Simulation summary

Formula, Space group, Theory, Remark, Formation energy [eV per atom]
monoclinic W₂ReS₅Te, "Cm, #8", HSE06+D3(BJ), doubtful: it includes the strain energy of another functional's geometry, -0.63
TaNb2N3, P4/mmm, RPA@r2SCAN, doubtful: it includes the strain energy of another functional's geometry, -0.63
MgCrO2, P4/mmm, SOGGA, not the ground state, -1.90
monoclinic Cu₂ZnGeSeS₂Te, "Cm, #8", SCAN, doubtful: it includes the strain energy of another functional's geometry, -0.38
monoclinic Sr₂AgSn₃, "Cm, #8", MACE-MPA-0 (machine-learned potential), -, -0.51
rhombohedral Na₂LiRhCl₆, "R3, #146", mBEEF, doubtful: it includes the strain energy of another functional's geometry, -1.58
orthorhombic Mg₃RhGa₂, "Immm, #71", r2SCAN, -, -0.36
hexagonal Sc₂SbS, "P6̄m2, #187", PET-MAD-S 1.6 (machine-learned potential), -, -1.52
trigonal BaSrCu₂Ga₂, "P3̄m1, #164", MACE-MPA-0 (machine-learned potential), -, -0.25
orthorhombic CsKAgSb, "Ama2, #40", PET-OMat-S+D3(BJ) (machine-learned potential), -, -0.35
rhombohedral Be₂Zn₃Se₅, "R3m, #160", rev-vdW-DF2, -, -0.70
V2NiSi2, P4/mbm, HSE06, -, -0.49
orthorhombic Zn₂GaNO₂, "Cmc2₁, #36", r2SCAN+rVV10, doubtful: it includes the strain energy of another functional's geometry, -1.36
CdP2, Pna21, vdW-DF-C09, -, -0.06
tetragonal HfTiInAl, "P4mm, #99", r2SCAN, -, -0.34
ScZrCo4, F-43m, r2SCAN, -, -0.17
rhombohedral InAlPSb, "R3m, #160", TM, doubtful: it includes the strain energy of another functional's geometry, -0.07
cubic BeCuP, "F4̄3m, #216", HSE06, -, -0.18
hexagonal Ti₂Hf₃CN₄, "P6̄m2, #187", r2SCAN, -, -1.26
trigonal ZrPt₃S₈, "P3̄m1, #164", r2SCAN, doubtful: it includes the strain energy of another functional's geometry, -0.73
monoclinic PtNiO₄, "P2/m, #10", OFR2, doubtful: it includes the strain energy of another functional's geometry, -0.70
orthorhombic Ta₂Al₃Sn, "Fmmm, #69", rVV10, -, 0.07
rhombohedral NaBiSeTe, "R3m, #160", HSE06, -, -0.69
tetragonal RhCu₃Al₄, "P4/mmm, #123", HSE06, -, -0.48